First-principles data

1. BeCs2S4V (space group Fddd, No. 70): r2SCAN+rVV10 DOS(EF) 0.36 per eV per atom
2. Ag5Pd5Sr2 (space group Pmmm, No. 47): r²SCAN DOS(EF) 0.25 per eV per atom